- Hf$_{3}$Ir$_{2}$RhAl$_{3}$ (P$\bar{6}$2m, hexagonal), (10$\bar{1}$0) face, film 12.4 angstroms in thickness: HSE06 calculated bandgap 0.00 eV
- VPd$_{3}$Cu$_{2}$ (P4/mmm, tetragonal), (101) face, film 13.2 angstroms in thickness: rMS-RPBEl (remark: doubtful: it includes the strain energy of another functional's geometry) surface energy σ 1.82 J m-2
- SnSi8C (Cm), neutral Si vacancy (site 1 of 8), 30-atom cell: r2SCAN average outward relaxation of the first-neighbor shell around the defect 0.510 angstrom, maximum atomic displacement in the host lattice 0.745 angstrom
- Ge3Si (Pmm2): PBEsol V/N 22.0 Å³/atom
- Li4UO5 (I4/m), (110) surface, 9.5 Å film: HSE06 nearest-neighbor distance averaged over all atoms 1.957 angstrom, distance between the top and bottom atomic planes of the slab 8.085 angstrom, shortest interatomic contact 1.855 angstrom
- Al$_{5}$NAs$_{4}$ (Cm, monoclinic): LDA (remark: doubtful: it includes the strain energy of another functional's geometry) enthalpy of formation -0.59 eV per atom
- Sr$_{4}$CaAl$_{9}$ (R$\bar{3}$m, rhombohedral), neutral antisite Ca on the Sr sublattice (Ca$_{\mathrm{Sr}}$) (14-fold site), 28-atom supercell, elemental reference states: PBEsol E$_{form}$ -0.05 eV
- Au$_{4}$Zn$_{3}$In (Pmma, orthorhombic), Cd dopant on an In site (Cd$_{\mathrm{In}}$), site fraction 1/4: PBEsol average bond length at the dopant site (14 nearest neighbors) 2.983 angstrom, atomic volume change ΔΩ/Ω$_{0}$ -0.395 %